Q: What does r2SCAN meta-GGA give for Ti$_2$Nb$_3$Al$_2$Si$_2$ in Pnma, No. 62?
A: The heat of formation is -0.51 eV atom⁻¹.

Task: estimate the r2SCANh result for In$_{15}$IrMo$_8$O$_{48}$ in Fmm2, No. 42.
Answer: calculated band gap 0.96 eV

Q: What does r2SCAN meta-GGA give for Rb$_2$GeBr$_4$ in Pnma, No. 62?
A: The hole self-trapping energy is 1.00 eV and the single-particle level of the hole polaron measured from the VBM is 2.36 eV.

Task: estimate the r2SCAN meta-GGA result for Na2YF5 in Cmcm.
Answer: volume per atom 13.2 Å³/atom

Q: What does r2SCAN meta-GGA give for Tc5CoIr2 in Amm2?
A: The total magnetic moment per atom is 0.00 Bohr magnetons per atom.

Task: estimate the r2SCAN meta-GGA result for Ta$_3$Co$_3$GaSb$_2$ in Imm2, No. 44.
Answer: heat of formation -0.27 eV atom⁻¹

Task: estimate the r2SCAN meta-GGA result for Ta in P2/m, No. 10.
Answer: mean specific surface energy of the Wulff polyhedron 2.63 J/m², proportion of the equilibrium particle surface occupied by the dominant facet type 21 %, flatness of the equilibrium crystal habit 1.03, elongation of the crystal's equilibrium form 1, sphericity (Wulff construction) 0.95 and formation energy of a 5-nanometer particle 0.414 eV atom⁻¹
In experiments on Ta (bcc, Im-3m), the mean surface energy is 2.9 J/m² (best value, extrapolated to 0 K).

Q: What does r2SCAN meta-GGA give for a neutral Se-site vacancy in Sr$_2$MgCdAs$_2$Se in P6$_3$mc, No. 186?
A: The total magnetic moment change ΔM upon vacancy formation is 0.00 μ_B.

Q: What does r2SCAN meta-GGA give for the (101) surface of ZnGaAl2SiN5 in P21?
A: The surface energy per unit area is 2.16 J/m².

Q: What does r2SCANh give for PbY$_8$Ta$_3$O$_{21}$ in C2, No. 5?
A: The heat of formation is -3.50 eV atom⁻¹.

Task: estimate the HSE06 hybrid DFT result for LiCuGa$_2$O$_4$ in P2$_1$, No. 4.
Answer: heat of formation -1.70 eV atom⁻¹

Task: estimate the r2SCAN meta-GGA result for Sc$_7$Ge$_2$S$_6$ in Fm$\bar{3}$m, No. 225.
Answer: volume per atom 19.8 Å³/atom

Q: What does r2SCAN meta-GGA give for the (130) surface plane of Sc$_5$Ir$_2$Ga$_5$ in Immm, No. 71 (remark: on (130), nearest to Sc)?
A: The dissociation barrier of adsorbed H$_2$ (r2SCAN) is 0.11 eV and the r2SCAN saddle-point energy for H$_2$ dissociation is -0.11 eV.

Task: estimate the r2SCAN meta-GGA result for Ag$_2$MgO$_2$ in R$\bar{3}$m, No. 166.
Answer: calculated band gap 0.00 eV

Task: estimate the HSE06 hybrid DFT result for Zn12TiS13 in R3.
Answer: ρ 3.94 g/cm3 and energy above the lowest-energy combination of other phases 38 meV per atom

Task: estimate the r2SCAN meta-GGA result for Mg$_5$CdO$_6$ in C2/m, No. 12.
Answer: ρ 4.56 g/cm3, energy above the lowest-energy combination of other phases 55 meV per atom and E$_{coh}$ 4.85 eV atom⁻¹

Q: What does HSE06 hybrid DFT give for HgIn$_4$Ge$_4$Si$_5$As$_6$ in Cc, No. 9?
A: The calculated band gap is 0.93 eV.

Task: estimate the HSE06 hybrid DFT result for Na$_5$WSbS$_8$ in I$\bar{4}$, No. 82.
Answer: calculated band gap 2.71 eV

Q: What does r2SCAN meta-GGA give for K$_3$B$_9$C$_{19}$N$_4$ in R3m, No. 160?
A: The heat of formation is -0.36 eV atom⁻¹.

Task: estimate the r2SCAN meta-GGA result for Cu$_3$PSe$_2$S$_2$ in Fmm2, No. 42.
Answer: total magnetic moment per atom 0.00 Bohr magnetons per atom

Q: What does r2SCAN+U give for CoVO$_4$ in P$\bar{1}$, No. 2?
A: The total magnetic moment per atom is 0.00 Bohr magnetons per atom.

Q: What does r2SCAN+rVV10 give for Ni2SnI6 in R3m?
A: The ρ is 5.58 g/cm3, the energy above the lowest-energy combination of other phases is 47 meV per atom and the E$_{coh}$ is 2.80 eV atom⁻¹.

Q: What does r2SCAN meta-GGA give for Hf$_2$ZnSnSb$_2$ in P$\bar{4}$m2, No. 115?
A: The ρ is 9.76 g/cm3, the E$_{coh}$ is 4.10 eV atom⁻¹ and the DOS(E$_F$) is 0.563 per eV per atom.

Q: What does r2SCAN+rVV10 give for MgB12 in Fm-3m?
A: The ρ is 2.51 g/cm3, the energy above the lowest-energy combination of other phases is 90 meV per atom and the E$_{coh}$ is 5.97 eV atom⁻¹.
Experimentally, MgB12 (phase not stated) has a density of 2.44 g/cm³ (pycnometry).

Task: estimate the r2SCAN+rVV10 result for TlIn$_7$Te$_8$Se$_4$ in P1, No. 1.
Answer: total magnetic moment per atom 0.00 Bohr magnetons per atom

Task: estimate the r2SCAN meta-GGA result for Ba$_9$Sc$_2$Si$_6$O$_{24}$ in R$\bar{3}$, No. 148.
Answer: total magnetic moment per atom 0.00 Bohr magnetons per atom

Q: What does r2SCAN meta-GGA give for a H interstitial in LiPrSiO$_4$ in I$\bar{4}$, No. 82 (remark: 4f moments left out)?
A: The binding energy of a single interstitial H atom is -2.53 eV, the partial atomic volume of a single added H atom is 2.6 Å3 and the change in total magnetization of the cell upon insertion of one H atom is 1 μ_B.

Task: estimate the HSE06 hybrid DFT result for LiCu$_3$SiSe$_4$ in Pnma, No. 62.
Answer: calculated band gap 1.67 eV

Task: estimate the a fit to the RPA's screening (on r2SCAN's bands) result for HfTiRu$_4$Ge$_2$ in R$\bar{3}$m, No. 166.
Answer: inverse screening length μ 1.56 Å⁻¹

Q: What does r2SCAN+U give for Ca$_6$VMo$_5$O$_{24}$ in P$\bar{1}$, No. 2 (remark: the magnetic order is undecided)?
A: The maximum local magnetic moment is 0.40 μ_B.

Task: estimate the r2SCAN meta-GGA result for BaCeO$_3$ in Pnma, No. 62.
Answer: hole self-trapping energy 0.04 eV and single-particle level of the hole polaron measured from the VBM 0.59 eV

Task: estimate the r2SCAN meta-GGA result for a B interstitial in LaPd$_4$Al in P4/mmm, No. 123.
Answer: binding energy of a single interstitial B atom 0.18 eV, partial atomic volume of a single added B atom 7.6 Å3 and change in total magnetization of the cell upon insertion of one B atom 0.00 μ_B